Calculated properties

We ran RPBE//r2SCAN+rVV10 on the reaction Hf(NEtMe)4 → C12H31HfN4* + H* (by C-H scission, on the surface's metal atoms; Hf(NEtMe)4 = tetrakis(ethylmethylamido)hafnium) on bare cubic TaN(100), distorted (surface cell area 1.54 nm²) (remark: r2SCAN+rVV10 missed its lab check on barriers; a structure isn't fully relaxed; its electronic state is in doubt; the ideal slab's distortion is peculiar to this cell) and found that its surface reaction barrier starting from the adsorbed state is 1.28 eV and its E<sub>TS</sub> − E(separated reactants) is 1.70 eV.

We ran rev-vdW-DF2//r2SCAN+rVV10 on the reaction MoO2Cl2 → MoO2Cl2* (between the inhibitors) at a full inhibitor layer of butanethiol (bound by BuSH → C4H9S* + ½ H2; 6.1 per nm²), less one molecule per cell, on bare W(110) (1.48 nm² cell) (remark: not checked against measurements; the adsorbed precursor is ionized, so this holds only at about one per cell; the inhibitors move aside, over an unknown barrier; the reference layer relaxed to a lower form; the top may be a constrained point on the way into the layer) and found that its surface reaction barrier starting from the adsorbed state is 0.32 eV.

We ran optB88-vdW//r2SCAN+rVV10 on the reaction Ru(dmpd)* + H2 → RuH(dmpd)* + H* (with that H on an atom that held the fragment) on hydroxylated monoclinic ZrO2(-111), with 4.5 bridging OH per nm², carrying the product of O-H* + Ru(dmpd)2 → O-Ru(dmpd)* + Hdmpd (surface cell area 1.33 nm²) (remark: not checked against measurements; includes a rearrangement of the surface; the precursor's own reaction is doubtful) and found that its surface reaction barrier starting from the adsorbed state is 0.76 eV.

We ran rev-vdW-DF2//r2SCAN+rVV10 on the reaction Mo(NtBu)2(NMe2)2 → MoC12H30N4(H)* (in which the surface's Si-H bond parts, with what it took from the surface in brackets; Mo(NtBu)2(NMe2)2 = bis(tert-butylimido)bis(dimethylamido)molybdenum) on H-passivated Si(100)-2×1 with each dimer atom bonded to one H (surface cell area 2.36 nm²) (remark: r2SCAN+rVV10 missed its lab check on barriers; from a constrained structure, not a true saddle) and found that its surface reaction barrier starting from the adsorbed state is 0.41 eV and its E<sub>TS</sub> − E(separated reactants) is -0.22 eV.

We ran HSE06-D3(BJ)//r2SCAN+rVV10 on the reaction Ru(dmpd)* + H2 → RuH(dmpd)* + H* (with that H on an atom that held the fragment) on a-TiO<sub>2</sub>:OH (4.1 per nm²) with O-Ru(dmpd)* from the O-H* + Ru(dmpd)2 → O-Ru(dmpd)* + Hdmpd step (surface cell area 1.46 nm²) (remark: not checked against measurements; one patch of a glass that a learned potential made; the precursor's own reaction is doubtful) and found that its surface reaction barrier starting from the adsorbed state is 0.61 eV, its E<sub>TS</sub> − E(separated reactants) is 0.07 eV and its final-state energy with products adsorbed, relative to reactants at infinite separation is -0.67 eV.

When the reaction C-H* + RuO4 → C-(RuO4·H)* on OCH<sub>3</sub>-terminated α-cristobalite SiO<sub>2</sub>(101) (4.9 OCH<sub>3</sub>/nm²) (surface cell area 1.63 nm²) is calculated with ωB97M-V//r2SCAN+rVV10 (remark: r2SCAN+rVV10 missed its lab check on barriers; its electronic state is in doubt), the surface reaction barrier starting from the adsorbed state is 1.01 eV and the E<sub>TS</sub> − E(separated reactants) is 0.53 eV.

We ran ωB97M-V//r2SCAN+rVV10 on the reaction MoOCl4 → MoOCl3* + Cl* on a-HfO<sub>2</sub> with a surface OH coverage of 6.7 per nm² (surface cell area 1.19 nm²) (remark: r2SCAN+rVV10 missed its lab check on barriers; a lower path may exist; a proton moves first, over the path's highest saddle; includes a rearrangement of the surface; one patch of a glass that a learned potential made; other bonds change too) and found that its surface reaction barrier starting from the adsorbed state is 0.40 eV.

When the reaction N-H* + Ru(EtCp)2 → N-Ru(EtCp)* + EtCpH (Ru(EtCp)2 = bis(ethylcyclopentadienyl)ruthenium) on amorphous Si<sub>3</sub>N<sub>4</sub> with 4.3 × 10¹⁴ F/cm² and 4.3 × 10¹⁴ NH/cm² (surface cell area 1.16 nm²) is calculated with HSE06-D3(BJ)//r2SCAN+rVV10 (remark: r2SCAN+rVV10 missed its lab check on barriers; crowded by its periodic images; its edge-sharing tetrahedra may be unusually reactive; one patch of a glass that a learned potential made; the slab has a lower form), the surface reaction barrier starting from the adsorbed state is 2.71 eV.

We ran rev-vdW-DF2//r2SCAN+rVV10 on the reaction Hf(NMe2)4 → Hf(NMe2)3* + NMe2* (Hf(NMe2)4 = tetrakis(dimethylamido)hafnium) on clean (10-10) facet of Ru (surface cell area 0.92 nm²) (remark: r2SCAN+rVV10 missed its lab check on barriers; crowded by its periodic images; its electronic state is in doubt; r2SCAN+rVV10's magnetism here may be an artefact) and found that its surface reaction barrier starting from the adsorbed state is 0.62 eV and its E<sub>TS</sub> − E(separated reactants) is -3.49 eV.

We ran r2SCAN+rVV10 on the reaction O-H* + Mo(NtBu)2(NMe2)2 → O-Mo(NtBu)(NHtBu)(NMe2)2* (Mo(NtBu)2(NMe2)2 = bis(tert-butylimido)bis(dimethylamido)molybdenum) on OH-covered wurtzite CoO(0001) (5.7 bridging OH/nm²) as a model for the native oxide on Co (surface cell area 1.40 nm²) (remark: this method missed its lab check on barriers) and found that its surface reaction barrier starting from the adsorbed state is 0.41 eV and its E<sub>TS</sub> − E(separated reactants) is -1.52 eV.

When the reaction Mn(iPr-amd)2 → Mn(iPr-amd)* + iPr-amd* (Mn(iPr-amd)2 = bis(N,N'-diisopropylacetamidinato)manganese) on clean (111) facet of Cu (surface cell area 1.48 nm²) is calculated with rev-vdW-DF2//r2SCAN+rVV10 (remark: r2SCAN+rVV10 missed its lab check on barriers; crowded by its periodic images; from a constrained structure, not a true saddle; the adsorbed molecule has a nearly broken bond), the surface reaction barrier starting from the adsorbed state is 0.21 eV.

When the reaction C2H3O2* + H2 → AcOH + H* at a full inhibitor layer of acetic acid (bound by AcOH → C2H3O2* + ½ H2; 6.8 per nm²) on clean (0001) facet of Co (surface cell area 1.47 nm²) is calculated with RPBE//r2SCAN+rVV10 (remark: r2SCAN+rVV10 missed its lab check on layers' densities and losses; includes a rearrangement of the surface), the surface reaction barrier starting from the adsorbed state is 0.22 eV.

When the reaction Hf(MeCp)2Me(OMe) → Hf(MeCp)2(OMe)* + Me* (Hf(MeCp)2Me(OMe) = methoxo(methyl)bis(methylcyclopentadienyl)hafnium) on amorphous Al<sub>2</sub>O<sub>3</sub> bearing 7.2 fluorine atoms per square nanometer (surface cell area 2.22 nm²) is calculated with rev-vdW-DF2//r2SCAN+rVV10 (remark: r2SCAN+rVV10 missed its lab check on barriers; a lower path may exist; a structure isn't fully relaxed; one patch of a glass that a learned potential made; the slab has a lower form), the surface reaction barrier starting from the adsorbed state is 1.64 eV and the E<sub>TS</sub> − E(separated reactants) is -0.36 eV.

We ran rev-vdW-DF2//r2SCAN+rVV10 on the reaction O-H* + Ru(EtCp)(dmpd) → O-Ru(EtCp)* + Hdmpd (Ru(EtCp)(dmpd) = (2,4-dimethylpentadienyl)(ethylcyclopentadienyl)ruthenium) on amorphous MoO3 with 4.1 OH per nm² (a model of molybdenum's native oxide) (1.46 nm² cell) (remark: r2SCAN+rVV10 missed its lab check on barriers; an electron probably moves on adsorption; from a constrained structure, not a true saddle; its electronic state is in doubt; one patch of a glass that a learned potential made; the adsorbed molecule is an ion) and found that its surface reaction barrier starting from the adsorbed state is 0.85 eV.

We ran HSE06-D3(BJ)//r2SCAN+rVV10 on the reaction Mo(CO)2(NO)* + H2 → MoH(CO)2(NO)* + H* (with that H on an atom that held the fragment) on amorphous WO3 with 4.1 OH per nm² (a model of tungsten's native oxide), carrying the product of O-H* + Mo(MeCp)(CO)2(NO) → O-Mo(CO)2(NO)* + MeCpH (surface cell area 1.46 nm²) (remark: not checked against measurements; a lower path may exist; includes a rearrangement of the surface; one patch of a glass that a learned potential made; the path was followed in a higher electronic state; the precursor's own reaction is doubtful) and found that its surface reaction barrier starting from the adsorbed state is 1.60 eV.

When the reaction Ru(EtCp)(NC4H4) → C11H12NRu* + H* (by C-H scission, with the H going to the surface's N; Ru(EtCp)(NC4H4) = (ethylcyclopentadienyl)(pyrrolyl)ruthenium) on pristine TiN(100) (surface cell area 1.16 nm²) is calculated with optB88-vdW//r2SCAN+rVV10 (remark: r2SCAN+rVV10 missed its lab check on barriers; a lower, reacted state exists; crowded by its periodic images), the surface reaction barrier starting from the adsorbed state is 1.10 eV.

We ran rev-vdW-DF2//r2SCAN+rVV10 on the reaction Si-H* + SiCl4 → Si-Cl* + SiHCl3 on Si<sub>0.5</sub>Ge<sub>0.5</sub>(100)-(2×1) with the dangling bond of each dimer atom saturated by one H (surface cell area 1.22 nm²) (remark: r2SCAN+rVV10 missed its lab check on barriers; one random arrangement of the alloy) and found that its surface reaction barrier starting from the adsorbed state is 1.46 eV and its E<sub>TS</sub> − E(separated reactants) is 1.16 eV.

We ran optB88-vdW//r2SCAN+rVV10 on the reaction MoO2Cl2 → MoOCl2* + O* on Mo(110) surface covered by half a monolayer of oxygen on triply coordinated sites in a (2×1) pattern (surface cell area 1.12 nm²) (remark: r2SCAN+rVV10 missed its lab check on barriers; a bond of the adsorbed molecule is much longer than in the gas; a higher saddle may lie on the way) and found that its surface reaction barrier starting from the adsorbed state is 0.31 eV.

We ran rev-vdW-DF2//r2SCAN+rVV10 on the reaction C4H10O3P* + H2 → BuPO3H2 + H* at a full inhibitor layer of butylphosphonic acid (bound by BuPO3H2 → PC4H10O3* + H*; 3.8 per nm²) on clean C54-TiSi<sub>2</sub>(001) (surface cell area 1.57 nm²) (remark: r2SCAN+rVV10 missed its lab check on layers' densities and losses; a higher saddle may lie on the way; the slab has a lower form) and found that its surface reaction barrier starting from the adsorbed state is 0.78 eV and its E<sub>TS</sub> − E(separated reactants) is 0.76 eV.

When the reaction MoO2(acac)* + H2 → MoHO2* + Hacac on Cu2O(100) with 5.6 bridging OH per nm² (a model of copper's native oxide), carrying the product of O-H* + MoO2(acac)2 → O-MoO2(acac)* + Hacac (surface cell area 1.43 nm²) is calculated with r2SCAN+rVV10 (remark: not checked against measurements; the precursor's own reaction is doubtful), the surface reaction barrier starting from the adsorbed state is 1.19 eV, the E<sub>TS</sub> − E(separated reactants) is 1.08 eV, the final-state energy with products adsorbed, relative to reactants at infinite separation is 0.59 eV, the reaction energy between isolated reactants and isolated products is 1.54 eV and the energy required to desorb the gaseous product is 0.95 eV.

When the reaction Hf(NMe2)4 → HfC6H18N3* + C2H5N* + H* (in which further bonds part too; Hf(NMe2)4 = tetrakis(dimethylamido)hafnium) on bare Ta(110) (1.23 nm² cell) is calculated with optB88-vdW//r2SCAN+rVV10 (remark: r2SCAN+rVV10 missed its lab check on barriers), the surface reaction barrier starting from the adsorbed state is 0.57 eV and the E<sub>TS</sub> − E(separated reactants) is -2.34 eV.

We ran rev-vdW-DF2//r2SCAN+rVV10 on the reaction [C6H5N]H* + Ru(EtCp)2 → [C6H5N]Ru(EtCp)* + EtCpH (Ru(EtCp)2 = bis(ethylcyclopentadienyl)ruthenium) at a full inhibitor layer of aniline (bound by aniline → C6H6N* + H*; 2.7 per nm²), less one molecule per cell, on bare NiSi(010), in the setting Pnma, whose b is the shortest axis (1.13 nm² cell) (remark: not checked against measurements; crowded by its periodic images; from a constrained structure, not a true saddle; the slab has a lower form) and found that its surface reaction barrier starting from the adsorbed state is 4.06 eV.

We ran HSE06-D3(BJ)//r2SCAN+rVV10 on the reaction O-H* + Ru(EtCp)2 → O-Ru(EtCp)* + EtCpH (Ru(EtCp)2 = bis(ethylcyclopentadienyl)ruthenium) on hydroxylated (0001) face of hexagonal wurtzite ZnO with OH in bridging positions at 5.6 groups per nm² (surface cell area 1.08 nm²) (remark: r2SCAN+rVV10 missed its lab check on barriers; a higher saddle may lie on the way; the polar slab has an unscreened field) and found that its surface reaction barrier starting from the adsorbed state is 2.14 eV and its E<sub>TS</sub> − E(separated reactants) is 0.97 eV.

We ran HSE06-D3(BJ)//r2SCAN+rVV10 on the reaction Mo(C6H6)(C6H6·H)* + H2 → MoH(C6H6)(C6H6·H)* + H* (with that H on an atom that held the fragment) on amorphous Ta<sub>2</sub>O<sub>5</sub> with 4.7 OH·nm⁻² following the surface reaction O-H* + Mo(C<sub>6</sub>H<sub>6</sub>)<sub>2</sub> → O-Mo(C<sub>6</sub>H<sub>6</sub>)(C<sub>6</sub>H<sub>6</sub>·H)* (surface cell area 1.27 nm²) (remark: not checked against measurements; a lower path may exist; its electronic state is in doubt; one patch of a glass that a learned potential made; the slab has a lower form) and found that its surface reaction barrier starting from the adsorbed state is 1.24 eV and its E<sub>TS</sub> − E(separated reactants) is 1.14 eV.

When the reaction Mo(CO)6 → Mo(CO)5* + CO* on bare TiC(100) (1.21 nm² cell) is calculated with RPBE//r2SCAN+rVV10 (remark: r2SCAN+rVV10 missed its lab check on barriers; the saddle may be that of another motion), the surface reaction barrier starting from the adsorbed state is 0.35 eV and the E<sub>TS</sub> − E(separated reactants) is 1.25 eV.

We ran r2SCAN+rVV10 on the reaction MoCl5 → MoCl4* + Cl* on bare CoSi2(111), ending in a Si-Co-Si trilayer (1.10 nm² cell) (remark: this method missed its lab check on barriers; a lower, reacted state exists) and found that its surface reaction barrier starting from the adsorbed state is 0.12 eV.

When the reaction O-H* + RuCp2 → O-Ru(C5H5)* + CpH (RuCp2 = bis(cyclopentadienyl)ruthenium) on amorphous Si2N2O with 1.7 NH2, 3.4 OH and 3.4 NH per nm² (1.18 nm² cell) is calculated with ωB97M-V//r2SCAN+rVV10 (remark: r2SCAN+rVV10 missed its lab check on barriers; its edge-sharing tetrahedra may be unusually reactive; one patch of a glass that a learned potential made; the slab has a lower form), the surface reaction barrier starting from the adsorbed state is 2.68 eV and the E<sub>TS</sub> − E(separated reactants) is 1.81 eV.